{"compound": "Nb2CN", "space_group": "P-6m2", "system": "Si substituting for C, 1 in 8", "method": "TM", "DOS near E_F (about ±0.4 eV) [states/eV per atom]": 0.408}
{"compound": "tetragonal CuIr4Y2P3", "space_group": "P-4m2", "method": "DFT-PBEsol", "DOS near E_F (about ±0.4 eV) [states/eV per atom]": 0.354}
{"compound": "trigonal NiSe (nickel(II) selenide)", "space_group": "P-3m1", "system": "point defect v(Ni)^{×}, 36-atom simulation cell", "method": "MS1", "DOS near E_F (about ±0.4 eV) [states/eV per atom]": 0.822}
{"compound": "monoclinic GaZr2Se4", "space_group": "P2/m", "method": "DFT-PBEsol", "DOS near E_F (about ±0.4 eV) [states/eV per atom]": 0.345}
{"compound": "Co", "space_group": "Fm-3m", "system": "Si substituting for Co, 1 in 27", "method": "DFT-r2SCAN", "DOS near E_F (about ±0.4 eV) [states/eV per atom]": 0.786, "spin polarisation in the vicinity of the Fermi level [%]": -69.05, "highest spin magnetic moment among all atomic sites [μ_B]": 1.829}
{"compound": "tetragonal AuPd11Mg4Ca8As16", "space_group": "I-4m2", "method": "DFT (LDA)", "DOS near E_F (about ±0.4 eV) [states/eV per atom]": 0.354}
{"compound": "triclinic Sc6GeAs2Te3", "space_group": "P-1", "system": "point defect As(Te)^{×} (site 2 of 2), 36-atom simulation cell", "method": "DFT-PBEsol", "DOS near E_F (about ±0.4 eV) [states/eV per atom]": 0.350}
{"compound": "orthorhombic Ca5Si2Bi", "space_group": "Fmmm", "method": "DFT-PBEsol", "DOS near E_F (about ±0.4 eV) [states/eV per atom]": 0.358}
{"compound": "triclinic Y6Ge2Se3S", "space_group": "P-1", "system": "point defect S(Ge)^{×}, 36-atom simulation cell", "method": "DFT-PBEsol", "DOS near E_F (about ±0.4 eV) [states/eV per atom]": 0.313}
{"compound": "Mg2Cd2S3Te", "space_group": "Cmmm", "method": "mBEEF", "DOS near E_F (about ±0.4 eV) [states/eV per atom]": 0.073}
{"compound": "merenskyite (palladium ditelluride)", "system": "point defect Ir(Pd), with 16.7% iridium", "method": "r2SCAN+SOC", "DOS near E_F (about ±0.4 eV) [states/eV per atom]": 0.417}
{"compound": "hexagonal SnTi3", "system": "point defect Ag(Sn), with 25% silver", "method": "HISS", "remark": "doubtful: the average over energy may be far from the value at the Fermi level itself, and can even change the other way", "DOS near E_F (about ±0.4 eV) [states/eV per atom]": 0.592}
{"compound": "Ba4PtP", "space_group": "C2/c", "method": "DFT-HSE06", "DOS near E_F (about ±0.4 eV) [states/eV per atom]": 0.674}
{"compound": "orthorhombic Mo3WC4", "space_group": "Pmn2_1", "system": "point defect v(Mo)^{×} (site 3 of 3), 32-atom simulation cell", "method": "r2SCAN+SOC", "DOS near E_F (about ±0.4 eV) [states/eV per atom]": 0.244}
{"compound": "AlB2-type VB2", "space_group": "P6/mmm", "system": "Te substituting for B, 6.25% Te", "method": "WC", "DOS near E_F (about ±0.4 eV) [states/eV per atom]": 0.580}
{"compound": "hexagonal In3Ni3Mg2", "space_group": "P6_3/mcm", "method": "r2SCAN+SOC", "DOS near E_F (about ±0.4 eV) [states/eV per atom]": 0.365}